First-principles data

At the HSE level, LaIrPt (space group Imma) (on the lattice of LaIrNi) shows a D(E) averaged from about 0.2 eV below to about 0.2 eV above E_F of 0.479 states/eV per atom. According to HISS, Fe2CoGe (space group P4/mmm) (+1% biaxial strain in the (100) plane, other dimensions held) has a D(E) averaged from about 0.2 eV below to about 0.2 eV above E_F of 0.303 states/eV per atom, a spin polarisation of the electronic states near the Fermi level of -24.42 %, a maximum site-projected spin moment of 3.284 μ_B, an elastic strain energy of 1.060 meV atom⁻¹ and an avg. in-plane stress (+ = tension) of 1.629 GPa. At the r²SCAN level, Ru4CuAl5 (space group P4/mmm) shows a D(E) averaged from about 0.2 eV below to about 0.2 eV above E_F of 0.549 states/eV per atom. According to LDA, Zr3Au2Cd (space group P4/mmm) (on the lattice of Zr3Au2In) has a D(E) averaged from about 0.2 eV below to about 0.2 eV above E_F of 1.060 states/eV per atom. At the PBEsol+SOC level, Sc3AuIn2 (space group P4/mmm) shows a D(E) averaged from about 0.2 eV below to about 0.2 eV above E_F of 0.868 states/eV per atom. According to HSE, HfZrCS (space group P-6m2) has a D(E) averaged from about 0.2 eV below to about 0.2 eV above E_F of 0.158 states/eV per atom. At the r²SCAN level, ordered Fe3Sn0.5Ge0.5 (space group P4/mmm) (on the lattice of Fe6GaGe) shows a D(E) averaged from about 0.2 eV below to about 0.2 eV above E_F of 0.453 states/eV per atom, a spin polarisation of the electronic states near the Fermi level of -3.10 % and a maximum site-projected spin moment of 2.647 μ_B. At the SCAN level, Pd5Ag (space group P4/mmm) shows a D(E) averaged from about 0.2 eV below to about 0.2 eV above E_F of 1.529 states/eV per atom. According to HSE12s, ScZr2Al (space group P4/mmm) has a D(E) averaged from about 0.2 eV below to about 0.2 eV above E_F of 0.808 states/eV per atom and an average Fermi velocity of 3.188 10⁵ m/s. According to r²SCAN, PbSi2CGe2 (space group P3m1) has a D(E) averaged from about 0.2 eV below to about 0.2 eV above E_F of 0.046 states/eV per atom. According to HSE, Ca2MgRu2 (space group Immm) has a D(E) averaged from about 0.2 eV below to about 0.2 eV above E_F of 0.264 states/eV per atom. At the rVV10 level, V3Se2 (space group I4/mmm) (on the lattice of V3S2) shows a D(E) averaged from about 0.2 eV below to about 0.2 eV above E_F of 0.662 states/eV per atom. At the GGA-PBEsol level, TaRu5 (space group Cmmm) (on the lattice of TaNi5) shows a D(E) averaged from about 0.2 eV below to about 0.2 eV above E_F of 0.759 states/eV per atom. At the GGA-PBEsol level, ordered Sn0.5Ge0.25Si0.25 (space group Pmm2) (at 0.5 GPa) shows a D(E) averaged from about 0.2 eV below to about 0.2 eV above E_F of 0.068 states/eV per atom. At the r²SCAN+SOC level, Ta4NbMoC3 (space group P3m1) (remark: doubtful: the k-mesh, or the interpolation on it, may be too coarse) shows a D(E) averaged from about 0.2 eV below to about 0.2 eV above E_F of 0.302 states/eV per atom. According to SCAN+rVV10, VTiRh6 (space group P4/mmm) has a D(E) averaged from about 0.2 eV below to about 0.2 eV above E_F of 0.603 states/eV per atom.